Q: What does RPA@r2SCAN give for TaTiV₂Si₂ in P4mm, #99?
A: The formation energy referenced to the P4/nmm phases of TaVSi and TiVSi is -14.12 meV atom⁻¹.